Computed values

According to r2SCAN meta-GGA, BaSb2B2O7 (R32) has a bandgap pressure coefficient αP of -36.7 meV/GPa, a computed band gap volume deformation potential of 2.83 eV, a computed dE_g^dir/d ln V of 3.37 eV and a bulk modulus of 77.2 GPa.
At the r²SCAN+rVV10 level, NbLi2CsS4 (No. 121) shows a computed Eg of 2.35 eV.
At the r²SCAN+rVV10 level, the 119Sn Mössbauer resonance in Sn4AsSe3 (No. 139) shows a mean IS (vs. CaSnO3 or SnO2) of 3.35 mm/s.
At the r2SCAN meta-GGA level, In2Pd8As (No. 71) shows an average volume of palladium atoms by Bader partitioning of 16.9 Å³, an average volume of indium atoms by Bader partitioning of 14.9 Å³ and an average volume of arsenic atoms by Bader partitioning of 14.0 Å³.